GeH₂-adsorbed α-cristobalite SiO₂ (101) surface, 4.9 single silanol groups/nm², coverage 0.61 per nm², intact
functional: RPBE-D3//r2SCAN+rVV10
remark: the same calculation in r2SCAN+rVV10 missed its lab check; at best metastable, as a reacted form is lower in r2SCAN+rVV10
adsorption energy (negative if bound): -0.67 eV

gaseous Ti(MeCp)(NMe2)3
functional: PBE0-D3(BJ)
dipole moment: 0.33 D
HOMO energy: -5.58 eV
computed HOMO-LUMO gap: 4.88 eV
zero-point energy: 939.7 kJ/mol
standard entropy at 298 K: 618 J/(mol K)
harmonic wavenumber of the strongest infrared band: 2961 cm-1

HCO on Al-terminated RuAl(100)
functional: rev-vdW-DF2
shortest bond from adsorbate C to surface Al: 2.05 Å
shortest bond from adsorbate O to surface Al: 1.92 Å
C-H bond length within the adsorbate: 1.10 Å
C-O bond length within the adsorbate: 1.54 Å

silicon vacancy close to the Si(111)/SiO₂ interface, 0.9 Å into the Si from interface 1, at a site bonded to 1 O + 3 Si
functional: HSE06
remark: one site in one model; shallow levels aren't counted; probably a metastable form
stable charge with the Fermi level at the CBM of Si: -1 e